DFT results

[GFN1-xTB (tight binding)] Ti₂MgO₄ spinel in Fd3̄m, #227, biaxial ε∥ = -3.6%, (111) plane: cell volume per atom = 9 A^3/atom
[r²SCAN] Al₂Cu₃RhTi₂ in P3m1, #156: average DOS within approximately ±0.2 eV of the Fermi level = 0.559 states/eV per atom
[r²SCAN] Sc2Ni2Zn in Immm, -1.5% biaxial strain in the (010) plane: cell volume per atom = 15 A^3/atom
[MACE-MPA-0+D3(BJ) (machine-learned potential)] AuYSrS₃ in P2₁/m, #11: ΔEf = -1.7 eV/atom
[N12] CdZn3S3Te in R3m: elastic stiffness constant C13 = 38.12 GPa, elastic stiffness constant C33 = 111.7 GPa, elastic stiffness constant C44 = 23.51 GPa, Voigt-Reuss-Hill Poisson ratio ν_VRH = 0.313, vL (polycrystal) = 4.551 km/s, vt (polycrystal) = 2.373 km/s
[HSE] ZnMgSr₄Sb₄ in Cm, #8, biaxial ε∥ = +1.5%, (001) plane: calculated min. direct gap = 1.236 eV
[HSEsol+SOC] C₄H₈N₁₂S₆ in P2₁/c, #14: effective mass of electrons = 2.28 m0
[r²SCAN] Bi₂SnCd in Fm3̄m, #225: unit-cell edge length a = 7.715 Å, volumetric mass density = 9.390 g/cm^3, mean nearest-neighbour distance = 3.341 Å, shortest Bi–neighbor distance in the first coordination shell = 3.341 Å, longest Bi–X distance (X = first-shell neighbor) = 3.341 Å
[DFT-LDA] NiFeSi in P6₃/mmc, #194: net magnetic moment μ = 0.4 μ_B/atom
[r2SCAN+D3(BJ)] C₂N₂Se in Cmce, #64: calculated energy gap = 4.0 eV
[PET-OMat-S (machine-learned potential)] Co₅IrMo₂ in Amm2, #38, [010], [100] shear strain component = +1.5%: energy relative to the unstrained structure = 0.898 meV atom⁻¹, shearing stress (τ) = 1.606 GPa
[HSE] MgPb4S4Se in R3m: calculated min. direct gap = 1.002 eV
[PBEsol+SOC] VW3Se7Te in P3m1: average DOS within approximately ±0.4 eV of the Fermi level = 0.225 states/eV per atom, maximum site-projected spin moment = 0.770 μB, highest atom-resolved orbital moment mL in absolute value = 0.014 μB
[HSE12s] InTlHf₂Sc₄ in P4/mmm, #123: calculated energy gap = 0.0 eV
[rigid-ion Morse (force field)] Mg₄SiGeO₈ in F4̄3m, #216, biaxial ε∥ = +0.75%, (001) plane: energy relative to the unstrained structure = 0.967 meV atom⁻¹, mean in-plane stress σ∥ (positive = tensile) = 2.025 GPa
[r2SCAN+D3(BJ)] C5H5ClIP in P21/m: volumetric mass density = 2.051 g/cm^3, mean nearest-neighbour distance = 1.297 Å, unit-cell edge length a = 7.808 Å, b lattice parameter = 6.450 Å, cell parameter along the c axis = 8.428 Å, ∠(a, c) of the conventional cell = 99.68 °
[r²SCAN] Co₂FeIr₁₂ in I4/m, #87: net magnetic moment μ = 0.6 μ_B/atom
[r²SCAN] CoRu₄V₅ in P4/mmm, #123, biaxial ε∥ = -2.25%, (001) plane: net magnetic moment μ = 0.5 μ_B/atom
[HSE06@PBE] BiOCl, sheet: VBM depth below vacuum = 8.2 eV
[r2SCAN+rVV10] HfSSe, ultrathin sheet, at the lattice parameters of TaSSe: electron affinity χ = 5.6 eV
[AM05] CuUP₂ in I4/mmm, #139, biaxial ε∥ = +1.5%, (001) plane: average DOS within approximately ±0.2 eV of the Fermi level = 1.425 states/eV per atom, spin polarisation of the electronic states near the Fermi level = 62.59 %, maximum site-projected spin moment = 1.390 μB
[rSCAN] TlLa₂RbSe₄ in P6̄m2, #187: effective mass of electrons = 0.98 m0
[GGA-PBEsol] AgTlVF6 in F-43m: spin polarisation of the electronic states near the Fermi level = 100 %, maximum site-projected spin moment = 0.967 μB
[optB88-vdW] Mn6NiBi2 in P-62m, -2% biaxial strain in the (10-10) plane: net magnetic moment μ = 0.0 μ_B/atom
[SevenNet-l3i5 (machine-learned potential)] InPt₆Pd₂ in Imm2, #44, biaxial ε∥ = +2.25%, (100) plane: cell volume per atom = 16 A^3/atom
[TM] VGaMg₂O₆ in R3, #146: hole conductivity effective mass (directional harmonic mean) = 1.225 m0
[HSE] NaCsPo in P4/nmm, #129: ΔEf = -1.0 eV/atom
[rMS-RPBEl] Ba₃As₂P in P6̄2m, #189: cell volume per atom = 36 A^3/atom
[HSE] Al₄MoNb₃ in Fmm2, #42: average DOS within approximately ±0.4 eV of the Fermi level = 0.521 states/eV per atom
[PBE0] KSbTe₂ in R3m, #160: cell volume per atom = 36 A^3/atom
[MACE-MPA-0 (machine-learned potential)] Al₂YLaO₆ in Imm2, #44 (remark: without LO-TO splitting): maximum zone-center phonon frequency (no LO-TO splitting) = 725 1/cm
[rVV10] C₂H₃P₅O₂ in P2₁2₁2₁, #19: volumetric mass density = 1.892 g/cm^3, mean nearest-neighbour distance = 1.434 Å, unit-cell edge length a = 3.972 Å, b lattice parameter = 10.43 Å, cell parameter along the c axis = 18.13 Å, mean first-shell distance ⟨R⟩ for the P site = 1.841 Å